DFT results

LDA gives the (110) surface of BaSrCdAs2 in Cmc21 (8.7 Å film) (remark: doubtful: it includes the strain energy of another functional's geometry) a surface formation energy of 0.89 J/m2.